Simulation summary

According to r2SCAN, an O atom (neighbours Ga at 1.89 Å (which has 4 O), Zn at 2.05 Å (4 O), In at 2.15 Å (5 O), In at 2.33 Å (4 O); 3.13 Å from the defect) at an O vacancy (charge +1; the missing O was bonded to 2 In and 2 Zn; nearest metals In at 1.8 Å, In at 2.1 Å, Zn at 2.2 Å, Zn at 2.3 Å and Ga at 3.4 Å) in low-density amorphous InGaZnO₄ (5.24 g/cm³) (remark: a learned potential made the glass; this form is never the stable one in HSE06) has a Ns↑ − Ns↓ in the atom's PAW sphere of 0.004 electrons and a p component of the local spin magnetization in the PAW sphere of 0.047 electrons.
At the r2SCAN level, an O atom (neighbours Ga at 1.82 Å (which has 3 O), Zn at 1.92 Å (4 O), In at 2.14 Å (6 O); 2.72 Å from the defect) at an O vacancy (charge +1; the missing O was bonded to 1 Ga and 3 Zn; nearest metals Ga at 1.6 Å, Zn at 2.0 Å, Zn at 2.1 Å, Zn at 2.3 Å and Zn at 3.3 Å) in amorphous InGaZnO_x (In/Ga/Zn molar ratio 1/1/2) (remark: a learned potential made the glass; this form is never the stable one in HSE06) shows a Ns↑ − Ns↓ in the atom's PAW sphere of 0.005 electrons and a p component of the local spin magnetization in the PAW sphere of 0.059 electrons.
According to LAK on r²SCAN geometries, an O atom (neighbours Zn at 1.93 Å (which has 4 O), Zn at 1.97 Å (4 O), Ga at 1.99 Å (3 O), Zn at 2.28 Å (5 O); 2.59 Å from the defect) at an O vacancy (charge +1; the missing O was bonded to 1 Ga and 2 Zn; nearest metals Ga at 1.7 Å, Zn at 2.0 Å, Zn at 2.3 Å, Ga at 3.2 Å and Ga at 3.5 Å) in amorphous gallium-zinc oxide (1:2 Ga:Zn) (remark: a learned potential made the glass; this form is never the stable one in HSE06) has a Ns↑ − Ns↓ in the atom's PAW sphere of 0.007 electrons and a p component of the local spin magnetization in the PAW sphere of 0.064 electrons.
According to HSE06 on r²SCAN geometries, a Ga atom (neighbours O at 1.93, 1.96, 1.98 and 2.04 Å; nearest metal Ga at 2.81 Å; 1.82 Å from the defect) with the most spin in its sphere at an O vacancy (charge +1; the missing O was bonded to 1 In, 2 Ga and 1 Zn; nearest metals Ga at 1.8 Å, In at 2.3 Å, Zn at 2.7 Å, Ga at 2.8 Å and Zn at 3.2 Å) in amorphous In-Ga-Zn oxide (In:Ga:Zn = 1:4:1) (remark: a learned potential made the glass; this form is never the stable one in HSE06) has a Ns↑ − Ns↓ in the atom's PAW sphere of 0.095 electrons, a p component of the local spin magnetization in the PAW sphere of 0.088 electrons and a d spin density integrated over the atom's PAW sphere of 0.013 electrons.
At the LAK on r²SCAN geometries level, an In atom (neighbours O at 2.07, 2.07, 2.08 and 2.15 Å; nearest metal In at 3.11 Å; 2.02 Å from the defect) at an O vacancy (charge +1; the missing O was bonded to 2 In and 2 Zn; nearest metals Zn at 2.0 Å, In at 2.0 Å, In at 2.1 Å, Zn at 2.2 Å and Zn at 3.1 Å) in amorphous InGaZnO_x (In/Ga/Zn molar ratio 5/1/6) (remark: a learned potential made the glass; it may ionize in a larger cell; this form is never the stable one in HSE06) shows a Ns↑ − Ns↓ in the atom's PAW sphere of 0.008 electrons, a p component of the local spin magnetization in the PAW sphere of 0.006 electrons and a d spin density integrated over the atom's PAW sphere of 0.005 electrons.
At the r2SCAN level, an O atom (neighbours Zn at 1.87 Å (which has 4 O), Zn at 1.93 Å (4 O), Zn at 1.97 Å (4 O); 3.6 Å from the defect) at interstitial H (charge 0; as H on metal; nearest metals Zn at 1.7 Å, Zn at 1.7 Å, Ga at 2.9 Å, Zn at 3.0 Å and Zn at 3.1 Å) in amorphous gallium-zinc oxide (1:5 Ga:Zn) (remark: a learned potential made the glass; the structure isn't a minimum in HSE06; this form is never the stable one in HSE06) shows a Ns↑ − Ns↓ in the atom's PAW sphere of 0.002 electrons and a p component of the local spin magnetization in the PAW sphere of 0.077 electrons.
At the HSE06 on r²SCAN geometries level, an In atom (neighbours O at 2.03, 2.05, 2.13 and 2.17 Å; nearest metal Ga at 3.29 Å; 4.56 Å from the defect) at an O vacancy holding two H (charge +1; as H2; the missing O was bonded to 3 Ga; nearest metals Ga at 1.8 Å, Ga at 2.2 Å, Ga at 2.3 Å, Ga at 3.3 Å and In at 3.4 Å) in amorphous indium-gallium oxide (1:1 In:Ga) (remark: a learned potential made the glass; it may ionize in a larger cell; this form is never the stable one in HSE06) shows a Ns↑ − Ns↓ in the atom's PAW sphere of 0.002 electrons, a p component of the local spin magnetization in the PAW sphere of 0.000 electrons and a d spin density integrated over the atom's PAW sphere of 0.000 electrons.
At the LAK on r²SCAN geometries level, an In atom (neighbours O at 2.04, 2.11, 2.11, 2.18 and 2.20 Å; nearest metal Zn at 2.97 Å; 4.32 Å from the defect) at an O vacancy (charge +1; the missing O was bonded to 1 In, 1 Ga and 2 Zn; nearest metals Ga at 1.6 Å, Zn at 1.9 Å, Zn at 2.3 Å, In at 2.7 Å and Ga at 3.5 Å) in amorphous InGaZnO_x (In/Ga/Zn molar ratio 1/3/2) (remark: a learned potential made the glass; this form is never the stable one in HSE06) shows a Ns↑ − Ns↓ in the atom's PAW sphere of 0.002 electrons, a p component of the local spin magnetization in the PAW sphere of 0.002 electrons and a d spin density integrated over the atom's PAW sphere of 0.001 electrons.
According to HSE06 on r²SCAN geometries, an O atom (neighbours Ga at 1.87 Å (which has 4 O), Ga at 1.91 Å (4 O), Ga at 2.07 Å (5 O); H at 2.00 Å; 2.0 Å from the defect) at interstitial H (charge 0; as H on metal; nearest metals Ga at 2.0 Å, Ga at 2.1 Å, Ga at 2.3 Å, Ga at 2.5 Å and Ga at 3.0 Å) in amorphous gallium-zinc oxide (5:1 Ga:Zn) (remark: a learned potential made the glass; this form is never the stable one in HSE06) has a Ns↑ − Ns↓ in the atom's PAW sphere of 0.008 electrons and a p component of the local spin magnetization in the PAW sphere of 0.139 electrons.
According to r2SCAN, an In atom (neighbours O at 2.12, 2.13, 2.20 and 2.21 Å; nearest metal Zn at 3.02 Å; 1.86 Å from the defect) with the most spin in its sphere at an O vacancy (charge +1; the missing O was bonded to 2 In and 1 Zn; nearest metals In at 1.9 Å, In at 2.0 Å, Zn at 2.1 Å, Zn at 3.4 Å and Zn at 3.4 Å) in amorphous In-Zn oxide (In:Zn = 1:1) (remark: a learned potential made the glass; it may ionize in a larger cell; this form is never the stable one in HSE06) has a Ns↑ − Ns↓ in the atom's PAW sphere of 0.096 electrons, a p component of the local spin magnetization in the PAW sphere of 0.067 electrons and a d spin density integrated over the atom's PAW sphere of 0.002 electrons.
According to r2SCAN, a Ga atom (neighbours O at 1.85, 1.86 and 1.87 Å; H at 1.70 Å; nearest metal Ga at 3.06 Å; 1.7 Å from the defect) at an O vacancy holding one H (charge 0; as H on metal; the missing O was bonded to 2 Ga and 1 Zn; nearest metals Ga at 1.8 Å, Ga at 2.0 Å, Zn at 2.4 Å, Ga at 3.6 Å and Ga at 3.7 Å) in amorphous gallium-zinc oxide (1:1 Ga:Zn) (remark: a learned potential made the glass; this form is never the stable one in HSE06) has a Ns↑ − Ns↓ in the atom's PAW sphere of 0.020 electrons, a p component of the local spin magnetization in the PAW sphere of 0.027 electrons and a d spin density integrated over the atom's PAW sphere of 0.004 electrons.
According to HSE06 on r²SCAN geometries, a Ga atom (neighbours O at 1.83, 1.85, 1.86 and 1.93 Å; nearest metal In at 3.00 Å; 4.41 Å from the defect) at an O vacancy holding two H (charge +1; as H2; the missing O was bonded to 3 Ga; nearest metals Ga at 2.2 Å, Ga at 2.2 Å, Ga at 2.5 Å, In at 3.5 Å and Ga at 3.7 Å) in amorphous indium-gallium oxide (1:5 In:Ga) (remark: a learned potential made the glass; it may ionize in a larger cell; this form is never the stable one in HSE06) has a Ns↑ − Ns↓ in the atom's PAW sphere of 0.008 electrons, a p component of the local spin magnetization in the PAW sphere of 0.005 electrons and a d spin density integrated over the atom's PAW sphere of 0.001 electrons.
According to HSE06 on r²SCAN geometries, a Zn atom (neighbours O at 1.88, 1.97 and 1.99 Å; nearest metal Zn at 2.84 Å; 2.11 Å from the defect) at an O vacancy (charge +1; the missing O was bonded to 4 Zn; nearest metals Zn at 1.8 Å, Zn at 2.1 Å, Zn at 2.7 Å, Zn at 2.8 Å and Ga at 3.5 Å) in amorphous In-Ga-Zn oxide (In:Ga:Zn = 1:3:6) (remark: a learned potential made the glass; this form is never the stable one in HSE06) has a Ns↑ − Ns↓ in the atom's PAW sphere of 0.052 electrons, a p component of the local spin magnetization in the PAW sphere of 0.051 electrons and a d spin density integrated over the atom's PAW sphere of 0.007 electrons.
According to HSE06 on r²SCAN geometries, a Ga atom (neighbours O at 1.83, 1.83 and 1.87 Å; nearest metal Ga at 2.82 Å; 2.0 Å from the defect) with the most spin in its sphere at an O vacancy holding one H (charge 0; as H on metal; the missing O was bonded to 3 Ga; nearest metals Ga at 1.7 Å, Ga at 2.0 Å, Ga at 2.2 Å, Ga at 3.0 Å and Ga at 3.4 Å) in Ga₂O₃ with an amorphous structure (remark: a learned potential made the glass; this form is never the stable one in HSE06) has a Ns↑ − Ns↓ in the atom's PAW sphere of 0.075 electrons, a p component of the local spin magnetization in the PAW sphere of 0.080 electrons and a d spin density integrated over the atom's PAW sphere of 0.017 electrons.
At the LAK on r²SCAN geometries level, an In atom (neighbours O at 2.07, 2.13, 2.17, 2.26, 2.34 and 2.35 Å; nearest metal Ga at 2.96 Å; 4.66 Å from the defect) at an O vacancy (charge +1; the missing O was bonded to 4 Zn; nearest metals Zn at 1.8 Å, Zn at 1.9 Å, Zn at 2.0 Å, Zn at 3.0 Å and Zn at 3.3 Å) in amorphous InGaZnO_x (In/Ga/Zn molar ratio 1/1/4) (remark: a learned potential made the glass; it may ionize in a larger cell; this form is never the stable one in HSE06) shows a Ns↑ − Ns↓ in the atom's PAW sphere of 0.004 electrons, a p component of the local spin magnetization in the PAW sphere of 0.001 electrons and a d spin density integrated over the atom's PAW sphere of 0.000 electrons.
At the LAK on r²SCAN geometries level, an In atom (neighbours O at 2.09, 2.13, 2.16, 2.20 and 2.21 Å; nearest metal Zn at 3.14 Å; 2.42 Å from the defect) at an O vacancy (charge +1; the missing O was bonded to 3 In and 2 Zn; nearest metals Zn at 1.8 Å, In at 2.2 Å, In at 2.4 Å, Zn at 2.5 Å and In at 2.7 Å) in amorphous indium-zinc oxide (1:2 In:Zn) (remark: a learned potential made the glass; it may ionize in a larger cell; this form is never the stable one in HSE06) shows a Ns↑ − Ns↓ in the atom's PAW sphere of 0.001 electrons, a p component of the local spin magnetization in the PAW sphere of -0.001 electrons and a d spin density integrated over the atom's PAW sphere of 0.002 electrons.
According to LAK on r²SCAN geometries, an O atom (neighbours Ga at 1.83 Å (which has 3 O), Zn at 2.10 Å (4 O), Ga at 2.11 Å (5 O), Zn at 2.11 Å (4 O); 3.21 Å from the defect) at an O vacancy (charge +1; the missing O was bonded to 3 Ga; nearest metals Ga at 1.5 Å, Ga at 2.0 Å, Ga at 2.9 Å, Zn at 3.4 Å and Ga at 3.5 Å) in amorphous gallium-zinc oxide (2:1 Ga:Zn) (remark: a learned potential made the glass; this form is never the stable one in HSE06) has a Ns↑ − Ns↓ in the atom's PAW sphere of 0.005 electrons and a p component of the local spin magnetization in the PAW sphere of 0.098 electrons.
At the HSE06 on r²SCAN geometries level, an In atom (neighbours O at 2.01, 2.04, 2.06 and 2.16 Å; nearest metal Ga at 3.13 Å; 2.31 Å from the defect) at an O vacancy (charge +1; the missing O was bonded to 2 In and 1 Ga; nearest metals In at 1.7 Å, Ga at 2.0 Å, In at 2.3 Å, In at 3.0 Å and In at 3.4 Å) in amorphous In-Ga-Zn oxide (In:Ga:Zn = 3:1:1) (remark: a learned potential made the glass; it may ionize in a larger cell; this form is never the stable one in HSE06) shows a Ns↑ − Ns↓ in the atom's PAW sphere of 0.009 electrons, a p component of the local spin magnetization in the PAW sphere of 0.006 electrons and a d spin density integrated over the atom's PAW sphere of 0.005 electrons.
At the LAK on r²SCAN geometries level, an H atom (neighbours In at 2.01 Å (which has 5 O), In at 2.18 Å (5 O); nearest O at 1.86 and 2.15 Å) with the most spin in its sphere at interstitial H (charge 0; as H on metal; nearest metals In at 2.0 Å, In at 2.2 Å, Ga at 2.3 Å, In at 2.5 Å and In at 3.3 Å) in amorphous InGaZnO_x (In/Ga/Zn molar ratio 4/2/3) (remark: a learned potential made the glass; this form is never the stable one in HSE06) shows a Ns↑ − Ns↓ in the atom's PAW sphere of 0.244 electrons.